| formula | space group | system | theory | remark | E_vac − E_CBM [eV] |
|---|---|---|---|---|---|
| GeSe2 | No. 43 | (100) surface plane, outermost layer a half-occupied layer of Ge, subsurface Se, from the bulk band edges | r2SCAN+rVV10 | - | 4.33 |
| Rb4CuSi2O7 | No. 2 | (1-21) surface plane, outermost layer O (out of SiO), subsurface Si (out of SiO) and RbO, from the bulk band edges | HSE06 | - | 1.08 |
| Sr3Al3Ge2SbO14 | No. 150 | (10-10) surface plane, outermost layer O, subsurface Sr, from the bulk band edges | r2SCAN | - | 3.11 |
| tetragonal CsAuI3 perovskite | No. 139 | (101) surface plane, outermost layer a half-occupied layer of Cs, subsurface I, from the bulk band edges | r2SCAN+rVV10 | - | 4.92 |
| TaBO4 | No. 141 | (110) surface plane, outermost layer 2 O, subsurface TaB, from the bulk band edges | r2SCAN | - | 4.54 |
| Sr2SmSbO6 | P21/c | (001) surface, ending in 2 O over SmSb, from the bulk band edges | HSE06 | 4f levels left out | 0.84 |
| Y2AgAuS4 | No. 187 | (11-20) surface plane, outermost layer Y2AgAuS4, subsurface Y2AgAuS4, from the bulk band edges | r2SCAN+rVV10 | - | 3.40 |
| Ba2ZnSb2 | No. 72 | (110) surface plane, outermost layer Ba, subsurface Sb, from the bulk band edges | HSE06 | - | 1.90 |
| CsNb(PO4)2 | No. 12 | (11-2) surface plane, outermost layer 2 O, subsurface O, from the bulk band edges | HSE06 | - | 4.75 |
| In7AlP8 | F-43m | (110) surface, ending in In3AlP4 over P, from the bulk band edges | r2SCAN+rVV10 | - | 4.15 |
| Au2S | No. 224 | (100) surface plane, outermost layer a half-occupied layer of Au, subsurface S, from the bulk band edges | r2SCAN | - | 4.15 |
| Ca2SiO4 | No. 14 | (001) surface plane, outermost layer O, subsurface 2 Ca, from the bulk band edges | HSE06 | - | 0.42 |
| BaLa2Cr2TiO9 | No. 65 | (111) surface plane, outermost layer O (out of BaTiO), subsurface a half-occupied layer of O, LaCr (out of LaCrO) and 2 O, from the bulk band edges | r2SCAN+U | - | 2.89 |
| AgGaGeSe4 | No. 82 | (110) surface plane, outermost layer Se, subsurface Ge, from the bulk band edges | r2SCAN+rVV10 | - | 4.41 |
| PtP2O6 | No. 53 | (001) surface plane, outermost layer a half-occupied layer of O, subsurface 2 O and PtP2, from the bulk band edges | HSE06 | - | 4.31 |
| RbSn2Br5 | No. 140 | (102) surface plane, outermost layer Sn, subsurface Br, from the bulk band edges | HSE06 | - | 3.30 |